With DFT-HSE06, we obtain for O vacancy in the vicinity of the a-Al<sub>2</sub>O<sub>3</sub>/a-ZrO<sub>2</sub> interface (a-ZrO<sub>2</sub> side, 3.1 Å from interface 2, site with 2 Zr nearest neighbors) (remark: one site in one model; a lower structure may be missing; this method missed its lab check) a trap energy E<sub>T</sub> − E<sub>V</sub> for the +2/+1 transition, with respect to the a-ZrO<sub>2</sub> valence band of 3.99 eV, a separation between the amorphous ZrO<sub>2</sub> conduction-band edge and the +2/+1 trap level, E<sub>C</sub> − E<sub>t</sub> of 1.07 eV, a trap energy E<sub>T</sub> − E<sub>V</sub> for the +2/+1 transition, with respect to the a-Al<sub>2</sub>O<sub>3</sub> valence band of 3.61 eV and a separation between the amorphous Al<sub>2</sub>O<sub>3</sub> conduction-band edge and the +2/+1 trap level, E<sub>C</sub> − E<sub>t</sub> of 1.83 eV.